Relaxed structures from a DFT study of CoCp(CO)2 adsorbed on Si-terminated CoSi2(111) precovered with 5.4 CH3 per nm²

They can include metastable forms and reference structures, such as a clean host or a free molecule. Learned potentials proposed many of the starting structures, and made any amorphous part.

A slab (C15Co49H29O2Si96), relaxed in rev-vdW-DF2 with the first 72 atoms held:
191
Lattice="13.1029 0 0 -6.5515 11.3475 0 0 0 30" pbc="T T F"
Si 4.368 0 6
Si 10.919 0 6
Si 1.092 1.891 6
Si 7.643 1.891 6
Si -2.184 3.783 6
Si 4.368 3.783 6
Si 1.092 5.674 6
Si 7.643 5.674 6
Si -2.184 7.565 6
Si 4.368 7.565 6
Si -5.46 9.456 6
Si 1.092 9.456 6
Co 2.184 0 6.772
Co 8.735 0 6.772
Co -1.092 1.891 6.772
Co 5.46 1.891 6.772
Co 2.184 3.783 6.772
Co 8.735 3.783 6.772
Co -1.092 5.674 6.772
Co 5.459 5.674 6.772
Co -4.368 7.565 6.772
Co 2.184 7.565 6.772
Co -1.092 9.456 6.772
Co 5.459 9.456 6.772
Si 0 0 7.544
Si 6.551 0 7.544
Si 3.276 1.891 7.544
Si 9.827 1.891 7.544
Si 0 3.783 7.544
Si 6.551 3.783 7.544
Si -3.276 5.674 7.544
Si 3.276 5.674 7.544
Si 0 7.565 7.544
Si 6.551 7.565 7.544
Si -3.276 9.456 7.544
Si 3.276 9.456 7.544
Si 2.184 0 9.088
Si 8.735 0 9.088
Si -1.092 1.891 9.088
Si 5.46 1.891 9.088
Si 2.184 3.783 9.088
Si 8.735 3.783 9.088
Si -1.092 5.674 9.088
Si 5.459 5.674 9.088
Si -4.368 7.565 9.088
Si 2.184 7.565 9.088
Si -1.092 9.456 9.088
Si 5.459 9.456 9.088
Co 0 0 9.861
Co 6.551 0 9.861
Co 3.276 1.891 9.861
Co 9.827 1.891 9.861
Co 0 3.783 9.861
Co 6.551 3.783 9.861
Co -3.276 5.674 9.861
Co 3.276 5.674 9.861
Co 0 7.565 9.861
Co 6.551 7.565 9.861
Co -3.276 9.456 9.861
Co 3.276 9.456 9.861
Si 4.368 0 10.633
Si 10.919 0 10.633
Si 1.092 1.891 10.633
Si 7.643 1.891 10.633
Si -2.184 3.783 10.633
Si 4.368 3.783 10.633
Si 1.092 5.674 10.633
Si 7.643 5.674 10.633
Si -2.184 7.565 10.633
Si 4.368 7.565 10.633
Si -5.46 9.456 10.633
Si 1.092 9.456 10.633
Si 3.254 1.892 12.132
Si 9.799 1.878 12.14
Si -0.019 3.776 12.134
Si 6.532 3.779 12.142
Si 3.251 5.67 12.135
Si 9.8 5.668 12.149
Si -0.014 7.564 12.133
Si 6.527 7.559 12.138
Si 3.256 9.441 12.137
Si -3.298 9.46 12.131
Si -0.014 11.344 12.135
Si 6.53 11.338 12.133
Co 4.336 0.002 13.01
Co 1.056 1.887 13.013
Co 7.612 1.89 13.03
Co 4.338 3.784 13.023
Co 10.885 3.774 12.994
Co 1.056 5.67 13.004
Co 7.609 5.669 13.041
Co -2.21 7.571 13.006
Co 4.337 7.552 13.031
Co 1.072 9.444 13.024
Co 7.612 9.449 13.018
Co 4.336 11.332 13.011
Si 2.169 0.002 13.535
Si 5.444 1.883 13.547
Si 11.992 1.878 13.528
Si 2.163 3.779 13.538
Si -1.107 5.668 13.527
Si -4.374 7.574 13.539
Si -1.098 9.469 13.528
Si 5.447 9.451 13.548
Si 2.171 11.339 13.547
Si 8.731 3.768 13.581
Si 5.444 5.676 13.561
Si 2.173 7.552 13.567
Si 5.188 3.775 15.241
Si 8.473 5.694 15.239
Si 8.482 1.85 15.307
Si 1.922 1.889 15.304
Si -1.394 3.73 15.268
Si 1.865 5.652 15.283
Si -1.321 7.596 15.255
Si 5.194 7.584 15.303
Si 1.96 9.425 15.326
Si -4.61 9.475 15.293
Si -1.336 11.343 15.305
Si 5.215 11.331 15.312
Co 3.049 0.01 15.584
Co -0.246 1.885 15.592
Co 6.314 1.899 15.628
Co 3.028 3.788 15.605
Co -0.304 5.653 15.621
Co -3.486 7.574 15.621
Co 6.327 9.445 15.614
Co -0.206 9.458 15.582
Co 3.055 11.328 15.599
Co 9.53 3.787 15.728
Co 6.327 5.706 15.68
Co 3.037 7.506 15.658
Si -2.449 5.68 16.445
Si 0.867 0.007 16.625
Si 4.125 1.901 16.64
Si 10.681 1.87 16.646
Si 0.838 3.772 16.624
Si 7.311 3.786 16.588
Si 4.141 5.62 16.599
Si 0.845 7.553 16.638
Si 7.447 7.597 16.618
Si -2.393 9.481 16.616
Si 4.139 9.455 16.648
Si 0.867 11.335 16.628
Co 6.181 5.111 18.215
C 0.772 0.041 18.523
C 3.958 1.846 18.531
C 10.64 1.986 18.539
C 0.791 3.899 18.512
C 0.763 7.447 18.532
C -2.345 9.546 18.51
C 0.895 11.305 18.517
C 4.404 5.302 18.562
C 7.591 7.689 18.552
C 4.019 9.476 18.551
H 3.11 1.2 18.792
H -0.215 4.199 18.843
H -0.183 6.98 18.842
H 7.615 8.765 18.79
H -1.941 10.515 18.828
H 6.44 0.077 18.939
H 8.07 0.769 18.91
H 0.896 1.065 18.897
H 9.612 2.17 18.885
H 11.259 2.836 18.86
H 1.506 4.657 18.854
H 1.59 6.832 18.915
H -3.319 7.137 18.856
H 3.473 8.593 18.914
H -1.699 8.754 18.914
H 1.302 10.349 18.872
H 3.487 10.376 18.883
H 6.34 11.031 18.856
H 11.023 1.074 19.019
H 4.862 1.434 18.998
H 3.778 2.841 18.955
H 1.057 2.95 18.998
H 0.829 8.443 18.992
H -3.344 9.437 18.95
H 5.017 9.483 19.009
H -5.003 10.762 18.986
C 6.587 3.65 19.059
C 8.75 6.933 19.119
C 6.4 6.992 19.154
H 5.447 7.495 19.282
O 3.663 5.327 19.496
O 6.869 2.789 19.791
C 8.323 5.944 19.94
C 6.861 5.957 20.001
H 8.954 5.221 20.457
H 6.285 5.525 20.819

A slab (C15Co49H29O2Si96), relaxed in rev-vdW-DF2 with the first 72 atoms held:
191
Lattice="13.1029 0 0 -6.5515 11.3475 0 0 0 30" pbc="T T F"
Si 4.368 0 6
Si 10.919 0 6
Si 1.092 1.891 6
Si 7.643 1.891 6
Si -2.184 3.783 6
Si 4.368 3.783 6
Si 1.092 5.674 6
Si 7.643 5.674 6
Si -2.184 7.565 6
Si 4.368 7.565 6
Si -5.46 9.456 6
Si 1.092 9.456 6
Co 2.184 0 6.772
Co 8.735 0 6.772
Co -1.092 1.891 6.772
Co 5.46 1.891 6.772
Co 2.184 3.783 6.772
Co 8.735 3.783 6.772
Co -1.092 5.674 6.772
Co 5.459 5.674 6.772
Co -4.368 7.565 6.772
Co 2.184 7.565 6.772
Co -1.092 9.456 6.772
Co 5.459 9.456 6.772
Si 0 0 7.544
Si 6.551 0 7.544
Si 3.276 1.891 7.544
Si 9.827 1.891 7.544
Si 0 3.783 7.544
Si 6.551 3.783 7.544
Si -3.276 5.674 7.544
Si 3.276 5.674 7.544
Si 0 7.565 7.544
Si 6.551 7.565 7.544
Si -3.276 9.456 7.544
Si 3.276 9.456 7.544
Si 2.184 0 9.088
Si 8.735 0 9.088
Si -1.092 1.891 9.088
Si 5.46 1.891 9.088
Si 2.184 3.783 9.088
Si 8.735 3.783 9.088
Si -1.092 5.674 9.088
Si 5.459 5.674 9.088
Si -4.368 7.565 9.088
Si 2.184 7.565 9.088
Si -1.092 9.456 9.088
Si 5.459 9.456 9.088
Co 0 0 9.861
Co 6.551 0 9.861
Co 3.276 1.891 9.861
Co 9.827 1.891 9.861
Co 0 3.783 9.861
Co 6.551 3.783 9.861
Co -3.276 5.674 9.861
Co 3.276 5.674 9.861
Co 0 7.565 9.861
Co 6.551 7.565 9.861
Co -3.276 9.456 9.861
Co 3.276 9.456 9.861
Si 4.368 0 10.633
Si 10.919 0 10.633
Si 1.092 1.891 10.633
Si 7.643 1.891 10.633
Si -2.184 3.783 10.633
Si 4.368 3.783 10.633
Si 1.092 5.674 10.633
Si 7.643 5.674 10.633
Si -2.184 7.565 10.633
Si 4.368 7.565 10.633
Si -5.46 9.456 10.633
Si 1.092 9.456 10.633
Si 3.255 1.891 12.132
Si 9.799 1.877 12.14
Si -0.019 3.776 12.134
Si 6.533 3.779 12.142
Si 3.252 5.67 12.135
Si 9.8 5.668 12.149
Si -0.014 7.563 12.133
Si 6.527 7.559 12.138
Si 3.256 9.441 12.137
Si -3.297 9.46 12.131
Si -0.013 11.343 12.134
Si 6.531 11.338 12.133
Co 4.337 0.001 13.009
Co 1.056 1.887 13.012
Co 7.613 1.889 13.03
Co 4.339 3.784 13.023
Co 10.885 3.774 12.995
Co 1.057 5.671 13.005
Co 7.609 5.669 13.04
Co -2.209 7.569 13.006
Co 4.338 7.552 13.032
Co 1.072 9.443 13.024
Co 7.613 9.449 13.018
Co 4.336 11.332 13.011
Si 2.169 0.002 13.534
Si 5.445 1.882 13.546
Si 11.993 1.878 13.528
Si 2.164 3.779 13.538
Si -1.105 5.667 13.53
Si -4.374 7.574 13.538
Si -1.098 9.467 13.527
Si 5.448 9.451 13.548
Si 2.172 11.338 13.547
Si 8.73 3.768 13.58
Si 5.444 5.676 13.562
Si 2.175 7.552 13.569
Si 5.191 3.773 15.24
Si 8.473 5.694 15.239
Si 8.484 1.85 15.306
Si 1.924 1.889 15.303
Si -1.394 3.729 15.268
Si 1.868 5.652 15.285
Si -1.319 7.593 15.256
Si 5.195 7.584 15.304
Si 1.961 9.425 15.326
Si -4.608 9.474 15.293
Si -1.335 11.341 15.304
Si 5.217 11.331 15.311
Co 3.05 0.011 15.583
Co -0.244 1.885 15.592
Co 6.316 1.897 15.626
Co 3.032 3.788 15.602
Co -0.302 5.65 15.626
Co -3.485 7.572 15.62
Co 6.329 9.445 15.613
Co -0.206 9.456 15.58
Co 3.057 11.328 15.598
Co 9.53 3.787 15.726
Co 6.327 5.706 15.681
Co 3.039 7.508 15.661
Si -2.448 5.678 16.446
Si 0.869 0.008 16.626
Si 4.128 1.9 16.637
Si 10.682 1.871 16.644
Si 0.843 3.77 16.625
Si 7.313 3.785 16.589
Si 4.143 5.619 16.6
Si 0.845 7.554 16.64
Si 7.448 7.597 16.619
Si -2.393 9.48 16.614
Si 4.142 9.457 16.649
Si 0.868 11.332 16.627
Co 6.18 5.107 18.216
C 0.775 0.042 18.525
C 3.978 1.839 18.529
C 10.634 1.999 18.536
C 0.829 3.873 18.513
C 0.759 7.462 18.536
C -2.365 9.543 18.508
C 0.893 11.279 18.515
C 4.402 5.302 18.564
C 7.593 7.684 18.554
C 4.041 9.501 18.551
H 3.108 1.226 18.797
H 11.105 2.945 18.841
H 1.421 4.736 18.843
H -0.167 6.954 18.846
H -3.316 7.129 18.85
H 7.619 8.76 18.795
H -1.997 10.524 18.834
H 7.958 0.808 18.927
H 0.829 1.074 18.894
H 9.593 2.019 18.89
H -0.199 3.995 18.883
H 1.612 6.889 18.93
H 3.423 8.673 18.93
H -1.701 8.77 18.919
H -3.366 9.403 18.935
H 1.419 10.376 18.853
H 3.598 10.449 18.882
H 6.37 10.967 18.861
H -0.121 11.258 18.933
H 11.164 1.169 19.024
H 4.872 1.388 18.979
H 3.846 2.838 18.962
H 1.27 2.978 18.972
H 0.776 8.465 18.983
H 5.04 9.421 18.998
H -4.96 10.816 18.987
C 6.583 3.647 19.061
C 8.754 6.926 19.115
C 6.404 6.985 19.157
H 5.451 7.486 19.291
O 3.661 5.33 19.497
O 6.862 2.787 19.797
C 8.329 5.934 19.935
C 6.868 5.948 20.001
H 8.961 5.209 20.448
H 6.294 5.516 20.821

A slab (C15Co49H29O2Si96), relaxed in rev-vdW-DF2 with the first 72 atoms held:
191
Lattice="13.1029 0 0 -6.5515 11.3475 0 0 0 30" pbc="T T F"
Si 4.368 0 6
Si 10.919 0 6
Si 1.092 1.891 6
Si 7.643 1.891 6
Si -2.184 3.783 6
Si 4.368 3.783 6
Si 1.092 5.674 6
Si 7.643 5.674 6
Si -2.184 7.565 6
Si 4.368 7.565 6
Si -5.46 9.456 6
Si 1.092 9.456 6
Co 2.184 0 6.772
Co 8.735 0 6.772
Co -1.092 1.891 6.772
Co 5.46 1.891 6.772
Co 2.184 3.783 6.772
Co 8.735 3.783 6.772
Co -1.092 5.674 6.772
Co 5.459 5.674 6.772
Co -4.368 7.565 6.772
Co 2.184 7.565 6.772
Co -1.092 9.456 6.772
Co 5.459 9.456 6.772
Si 0 0 7.544
Si 6.551 0 7.544
Si 3.276 1.891 7.544
Si 9.827 1.891 7.544
Si 0 3.783 7.544
Si 6.551 3.783 7.544
Si -3.276 5.674 7.544
Si 3.276 5.674 7.544
Si 0 7.565 7.544
Si 6.551 7.565 7.544
Si -3.276 9.456 7.544
Si 3.276 9.456 7.544
Si 2.184 0 9.088
Si 8.735 0 9.088
Si -1.092 1.891 9.088
Si 5.46 1.891 9.088
Si 2.184 3.783 9.088
Si 8.735 3.783 9.088
Si -1.092 5.674 9.088
Si 5.459 5.674 9.088
Si -4.368 7.565 9.088
Si 2.184 7.565 9.088
Si -1.092 9.456 9.088
Si 5.459 9.456 9.088
Co 0 0 9.861
Co 6.551 0 9.861
Co 3.276 1.891 9.861
Co 9.827 1.891 9.861
Co 0 3.783 9.861
Co 6.551 3.783 9.861
Co -3.276 5.674 9.861
Co 3.276 5.674 9.861
Co 0 7.565 9.861
Co 6.551 7.565 9.861
Co -3.276 9.456 9.861
Co 3.276 9.456 9.861
Si 4.368 0 10.633
Si 10.919 0 10.633
Si 1.092 1.891 10.633
Si 7.643 1.891 10.633
Si -2.184 3.783 10.633
Si 4.368 3.783 10.633
Si 1.092 5.674 10.633
Si 7.643 5.674 10.633
Si -2.184 7.565 10.633
Si 4.368 7.565 10.633
Si -5.46 9.456 10.633
Si 1.092 9.456 10.633
Si 9.789 1.896 12.132
Si 6.529 3.8 12.139
Si 3.249 5.658 12.136
Si 9.801 5.679 12.138
Si -0.023 7.544 12.144
Si 6.55 7.598 12.15
Si 3.239 9.441 12.135
Si -6.547 11.342 12.137
Si 0.01 11.344 12.137
Si 3.232 1.877 12.15
Si 0.001 3.732 12.152
Si -3.317 9.462 12.153
Co -2.186 11.344 12.895
Co 4.317 11.345 12.946
Co 7.6 1.905 13.018
Co 4.322 3.777 13.014
Co 10.886 3.771 12.998
Co 1.058 5.63 13.017
Co 7.611 5.708 13.026
Co -2.227 7.566 13.019
Co 4.33 7.561 13
Co 1.05 9.439 13.017
Co 1.1 1.805 13.15
Co -5.458 9.521 13.134
Si 8.717 -0.001 13.542
Si 5.418 1.877 13.516
Si 11.989 1.878 13.524
Si 8.715 3.809 13.533
Si -1.111 5.66 13.526
Si 5.438 5.676 13.534
Si 2.159 7.534 13.532
Si -1.128 9.471 13.534
Si 5.429 9.46 13.513
Si 2.168 3.749 13.59
Si -4.38 7.586 13.602
Si -4.211 11.338 13.788
Si 4.893 0.007 15.204
Si 5.002 11.34 15.202
Si 8.407 1.948 15.261
Si -1.39 3.767 15.298
Si 5.164 3.819 15.286
Si 1.912 5.622 15.331
Si 8.462 5.707 15.339
Si -1.38 7.505 15.267
Si 5.143 7.56 15.3
Si 1.839 9.383 15.264
Si 1.867 1.85 15.447
Si -4.702 9.461 15.401
Co -0.325 1.844 15.62
Co 6.212 1.873 15.603
Co 9.552 3.799 15.6
Co -0.253 5.644 15.596
Co 6.292 5.692 15.603
Co 2.979 7.534 15.61
Co 6.212 9.489 15.6
Co 3.009 3.723 15.675
Co -3.528 7.614 15.706
Co -0.366 9.473 15.653
Co 2.866 11.339 15.681
Si 0.698 11.346 16.302
Co -3.696 11.318 16.355
Si 10.606 1.887 16.611
Si 0.779 3.765 16.65
Si 7.35 3.786 16.602
Si -2.439 5.662 16.631
Si 4.099 5.665 16.638
Si 0.784 7.555 16.611
Si 7.312 7.578 16.642
Si 4.045 9.448 16.61
Si -6.034 11.337 16.574
Si 4.162 1.941 16.738
Si -2.395 9.411 16.736
C -4.457 11.13 18.017
O -5.688 11.21 18.394
H 6.46 0.603 18.481
C 10.574 1.774 18.506
C 7.373 3.792 18.505
C -2.478 5.648 18.525
C 3.992 5.652 18.541
C 0.682 7.688 18.505
C 7.16 7.681 18.525
C 3.986 9.504 18.515
C 0.703 3.728 18.553
C 4.521 1.834 18.664
Co -2.877 10.69 18.735
H 11.123 0.881 18.835
H 8.24 4.372 18.85
H 6.096 7.689 18.795
H -0.34 7.969 18.801
H 3.097 10.06 18.848
H 9.54 1.706 18.875
H 0.555 2.696 18.902
H 7.46 2.774 18.911
H -0.134 4.338 18.918
H 6.466 4.262 18.911
H -2.349 4.628 18.912
H 3.999 4.623 18.925
H -3.44 6.035 18.885
H 3.054 6.131 18.86
H -1.688 6.287 18.94
H 1.365 8.476 18.857
H 3.941 8.488 18.931
H 7.596 8.617 18.895
H 4.882 10.004 18.912
C 5.496 0.714 18.975
H 11.054 2.653 18.959
H 4.915 2.823 18.977
H 1.632 4.129 18.985
H 4.829 6.195 18.999
H 0.945 6.74 18.998
H 7.643 6.832 19.03
C 3.378 1.384 19.531
H 2.411 1.881 19.559
C -3.085 9.158 19.562
C 5.136 0.027 20.127
O -3.199 8.235 20.254
C 3.795 0.437 20.485
H -0.812 10.638 20.655
H 3.223 0.093 21.345

A slab (C15Co49H29O2Si96), relaxed in rev-vdW-DF2 with the first 72 atoms held:
191
Lattice="13.1029 0 0 -6.5515 11.3475 0 0 0 30" pbc="T T F"
Si 4.368 0 6
Si 10.919 0 6
Si 1.092 1.891 6
Si 7.643 1.891 6
Si -2.184 3.783 6
Si 4.368 3.783 6
Si 1.092 5.674 6
Si 7.643 5.674 6
Si -2.184 7.565 6
Si 4.368 7.565 6
Si -5.46 9.456 6
Si 1.092 9.456 6
Co 2.184 0 6.772
Co 8.735 0 6.772
Co -1.092 1.891 6.772
Co 5.46 1.891 6.772
Co 2.184 3.783 6.772
Co 8.735 3.783 6.772
Co -1.092 5.674 6.772
Co 5.459 5.674 6.772
Co -4.368 7.565 6.772
Co 2.184 7.565 6.772
Co -1.092 9.456 6.772
Co 5.459 9.456 6.772
Si 0 0 7.544
Si 6.551 0 7.544
Si 3.276 1.891 7.544
Si 9.827 1.891 7.544
Si 0 3.783 7.544
Si 6.551 3.783 7.544
Si -3.276 5.674 7.544
Si 3.276 5.674 7.544
Si 0 7.565 7.544
Si 6.551 7.565 7.544
Si -3.276 9.456 7.544
Si 3.276 9.456 7.544
Si 2.184 0 9.088
Si 8.735 0 9.088
Si -1.092 1.891 9.088
Si 5.46 1.891 9.088
Si 2.184 3.783 9.088
Si 8.735 3.783 9.088
Si -1.092 5.674 9.088
Si 5.459 5.674 9.088
Si -4.368 7.565 9.088
Si 2.184 7.565 9.088
Si -1.092 9.456 9.088
Si 5.459 9.456 9.088
Co 0 0 9.861
Co 6.551 0 9.861
Co 3.276 1.891 9.861
Co 9.827 1.891 9.861
Co 0 3.783 9.861
Co 6.551 3.783 9.861
Co -3.276 5.674 9.861
Co 3.276 5.674 9.861
Co 0 7.565 9.861
Co 6.551 7.565 9.861
Co -3.276 9.456 9.861
Co 3.276 9.456 9.861
Si 4.368 0 10.633
Si 10.919 0 10.633
Si 1.092 1.891 10.633
Si 7.643 1.891 10.633
Si -2.184 3.783 10.633
Si 4.368 3.783 10.633
Si 1.092 5.674 10.633
Si 7.643 5.674 10.633
Si -2.184 7.565 10.633
Si 4.368 7.565 10.633
Si -5.46 9.456 10.633
Si 1.092 9.456 10.633
Si 3.267 1.896 12.138
Si 9.802 1.889 12.134
Si -0.031 3.79 12.138
Si 6.526 3.779 12.14
Si 3.261 5.679 12.14
Si 9.811 5.661 12.133
Si -0.021 7.552 12.139
Si 6.527 7.556 12.134
Si -3.285 9.434 12.135
Si 3.251 9.454 12.133
Si -0.022 11.341 12.136
Si 6.526 11.343 12.139
Co 10.882 -0.001 13.015
Co 1.065 1.9 12.992
Co 7.607 1.888 13.009
Co 4.341 3.787 13.038
Co 10.884 3.781 13.03
Co 1.068 5.67 13.031
Co 7.611 5.669 13.014
Co -2.201 7.535 13.034
Co 4.338 7.569 13.026
Co 1.058 9.449 13.013
Co 7.618 9.443 13.006
Co -2.213 11.34 12.999
Si 8.71 -0.001 13.535
Si 11.995 1.892 13.542
Si 2.177 3.802 13.545
Si 8.713 3.775 13.537
Si 8.733 7.546 13.53
Si 2.171 7.571 13.548
Si -1.11 9.443 13.54
Si 5.448 9.456 13.542
Si -4.376 11.337 13.512
Si 5.45 1.881 13.561
Si -1.088 5.657 13.59
Si 5.454 5.685 13.562
Si 1.932 1.91 15.159
Si -4.59 9.399 15.242
Si 8.425 1.886 15.316
Si -1.367 3.762 15.304
Si 5.23 3.798 15.29
Si 1.948 5.71 15.302
Si 8.478 5.657 15.315
Si -1.306 7.516 15.341
Si 5.208 7.579 15.311
Si 1.91 9.467 15.311
Si -1.361 11.315 15.287
Si 5.167 11.345 15.254
Co 3.009 0.002 15.609
Co 9.569 0.012 15.595
Co -0.225 1.881 15.63
Co 9.577 3.764 15.593
Co 6.315 5.688 15.646
Co -3.476 7.529 15.589
Co 3.041 7.597 15.612
Co -0.253 9.442 15.597
Co 6.339 9.471 15.618
Co 6.25 1.882 15.669
Co 3.06 3.814 15.665
Co -0.199 5.606 15.693
Si -5.71 11.342 16.388
Si 4.039 1.901 16.547
Si 10.67 1.883 16.629
Si 0.929 3.687 16.637
Si 7.417 3.783 16.648
Si 4.171 5.708 16.643
Si 7.441 7.58 16.623
Si -2.43 9.448 16.612
Si 4.139 9.486 16.627
Si 0.843 11.339 16.643
Si -2.418 5.647 16.654
Si 0.862 7.59 16.661
Co 2.785 3.056 18.201
C 7.417 0.013 18.537
C 10.72 1.875 18.523
C 7.48 3.765 18.54
C 7.488 7.735 18.511
C -2.556 9.626 18.495
C 4.213 9.552 18.523
H 1.631 5.433 18.619
C -2.382 5.628 18.555
C 3.846 5.943 18.558
H 3.641 7.026 18.601
C 0.692 7.759 18.558
C 1.48 2.077 18.81
H 0.173 8.7 18.779
H 7.846 8.737 18.782
H -3.6 9.822 18.778
H -1.968 10.493 18.825
H 4.632 10.517 18.84
H 7.629 1.027 18.9
H 11.549 1.244 18.869
H 9.783 1.485 18.944
H 10.888 2.891 18.907
H 8.274 3.088 18.883
H 7.702 4.773 18.918
H -1.554 4.99 18.901
C 2.632 5.142 18.921
H -2.223 6.643 18.945
H 6.486 7.619 18.937
H 4.863 8.761 18.92
H 1.634 10.678 18.925
C 4.093 2.214 18.991
H 6.524 3.441 18.967
H 9.784 5.236 18.974
H 0.103 6.933 18.979
H 8.158 6.988 18.963
H -2.205 8.734 19.033
H 3.218 9.44 18.975
H -0.105 11.066 18.953
H 1.667 7.777 19.064
O 0.78 1.339 19.376
C 4.847 5.542 19.584
H 5.87 5.899 19.61
O 4.818 1.612 19.68
C 2.928 4.372 20.049
C 4.306 4.652 20.448
H 2.197 3.888 20.694
H 4.814 4.176 21.286

A slab (C15Co49H29O2Si96), relaxed in rev-vdW-DF2 with the first 72 atoms held:
191
Lattice="13.1029 0 0 -6.5515 11.3475 0 0 0 30" pbc="T T F"
Si 4.368 0 6
Si 10.919 0 6
Si 1.092 1.891 6
Si 7.643 1.891 6
Si -2.184 3.783 6
Si 4.368 3.783 6
Si 1.092 5.674 6
Si 7.643 5.674 6
Si -2.184 7.565 6
Si 4.368 7.565 6
Si -5.46 9.456 6
Si 1.092 9.456 6
Co 2.184 0 6.772
Co 8.735 0 6.772
Co -1.092 1.891 6.772
Co 5.46 1.891 6.772
Co 2.184 3.783 6.772
Co 8.735 3.783 6.772
Co -1.092 5.674 6.772
Co 5.459 5.674 6.772
Co -4.368 7.565 6.772
Co 2.184 7.565 6.772
Co -1.092 9.456 6.772
Co 5.459 9.456 6.772
Si 0 0 7.544
Si 6.551 0 7.544
Si 3.276 1.891 7.544
Si 9.827 1.891 7.544
Si 0 3.783 7.544
Si 6.551 3.783 7.544
Si -3.276 5.674 7.544
Si 3.276 5.674 7.544
Si 0 7.565 7.544
Si 6.551 7.565 7.544
Si -3.276 9.456 7.544
Si 3.276 9.456 7.544
Si 2.184 0 9.088
Si 8.735 0 9.088
Si -1.092 1.891 9.088
Si 5.46 1.891 9.088
Si 2.184 3.783 9.088
Si 8.735 3.783 9.088
Si -1.092 5.674 9.088
Si 5.459 5.674 9.088
Si -4.368 7.565 9.088
Si 2.184 7.565 9.088
Si -1.092 9.456 9.088
Si 5.459 9.456 9.088
Co 0 0 9.861
Co 6.551 0 9.861
Co 3.276 1.891 9.861
Co 9.827 1.891 9.861
Co 0 3.783 9.861
Co 6.551 3.783 9.861
Co -3.276 5.674 9.861
Co 3.276 5.674 9.861
Co 0 7.565 9.861
Co 6.551 7.565 9.861
Co -3.276 9.456 9.861
Co 3.276 9.456 9.861
Si 4.368 0 10.633
Si 10.919 0 10.633
Si 1.092 1.891 10.633
Si 7.643 1.891 10.633
Si -2.184 3.783 10.633
Si 4.368 3.783 10.633
Si 1.092 5.674 10.633
Si 7.643 5.674 10.633
Si -2.184 7.565 10.633
Si 4.368 7.565 10.633
Si -5.46 9.456 10.633
Si 1.092 9.456 10.633
Si 6.524 0.012 12.149
Si 3.249 1.877 12.137
Si 9.806 1.898 12.136
Si -0.023 3.765 12.138
Si 6.521 3.795 12.136
Si 3.258 5.66 12.135
Si 9.8 5.686 12.148
Si -0.022 7.561 12.148
Si 6.524 7.563 12.135
Si 3.274 9.453 12.129
Si 6.529 11.332 12.134
Si -3.304 9.457 12.15
Co 1.071 9.463 12.942
Co 10.88 0 12.999
Co 1.054 1.868 13.023
Co 7.605 1.912 13.015
Co 4.327 3.771 13.024
Co 10.885 3.789 13.015
Co 1.054 5.659 12.99
Co 7.602 5.688 13.031
Co -2.207 7.581 13.014
Co 4.326 7.556 13.004
Co 7.601 9.444 13.035
Co -2.215 11.338 13.031
Si 8.719 0.011 13.515
Si 5.44 1.899 13.548
Si 11.989 1.882 13.533
Si 2.16 3.764 13.531
Si 8.718 3.801 13.541
Si -1.102 5.672 13.544
Si 5.429 5.671 13.544
Si 2.162 7.559 13.511
Si 5.426 9.452 13.541
Si 8.723 7.569 13.576
Si -1.069 9.468 13.587
Si -4.39 11.337 13.561
Si -1.409 7.572 15.22
Si 1.849 9.452 15.2
Si 5.138 0.029 15.258
Si 1.881 1.874 15.321
Si 8.459 1.932 15.261
Si -1.366 3.742 15.27
Si 5.16 3.784 15.319
Si 1.878 5.621 15.257
Si 8.398 5.676 15.284
Si 5.109 7.553 15.311
Si -4.726 9.446 15.295
Si 5.129 11.337 15.307
Co 9.501 -0.001 15.621
Co -0.28 1.866 15.609
Co 6.293 1.894 15.645
Co 2.996 3.759 15.609
Co 9.57 3.808 15.641
Co 6.248 5.683 15.623
Co 2.93 7.553 15.62
Co 6.221 9.441 15.627
Co -0.3 5.681 15.676
Co -3.567 7.567 15.727
Co -3.568 11.322 15.67
Co -0.322 9.462 15.81
Si 7.347 0.02 16.455
Si -2.49 5.676 16.46
Si 0.782 7.557 16.474
Si -2.526 9.46 16.518
Si 4.083 1.889 16.628
Si 10.637 1.889 16.618
Si 0.81 3.767 16.625
Si 7.361 3.798 16.628
Si 4.062 5.664 16.626
Si 7.316 7.565 16.649
Si 4.037 9.451 16.612
Si -5.774 11.333 16.637
C 4.127 1.773 18.522
C 10.549 1.895 18.517
C 7.383 3.78 18.53
C 0.709 3.892 18.516
C 3.978 5.696 18.526
C 7.402 7.603 18.546
C 3.835 9.447 18.499
C -5.748 11.271 18.539
H 2.76 9.428 18.739
H 4.542 0.794 18.807
H -0.342 3.861 18.837
H 1.136 4.851 18.844
H 8.164 8.341 18.837
H 11.342 1.262 18.942
H 9.575 1.508 18.851
H 3.113 1.863 18.939
H 7.535 2.755 18.899
H 10.672 2.919 18.899
H 6.436 4.167 18.934
H 8.207 4.411 18.898
H 4.01 4.675 18.934
H 3.043 6.174 18.854
H 4.822 6.267 18.94
H 7.706 6.621 18.938
H 4.268 10.352 18.948
H -4.883 10.671 18.859
H 6.438 10.804 18.928
H 0.894 0.933 18.966
H 4.76 2.563 18.953
H 1.256 3.075 19.011
H 6.438 7.889 18.993
H 4.305 8.561 18.95
O -1.883 6.654 19.588
O 0.342 10.299 19.697
C -1.952 7.696 20.091
C -0.626 9.853 20.153
H 2.933 0.263 20.821
H -4.913 9.24 20.931
Co -2.032 9.211 20.921
C -3.364 10.762 21.449
C -4.036 9.525 21.504
C -2.237 10.683 22.348
C -3.334 8.68 22.446
H 5.043 0.127 22.511
H -3.604 7.656 22.69
C -2.25 9.413 23
H -1.54 9.059 23.741
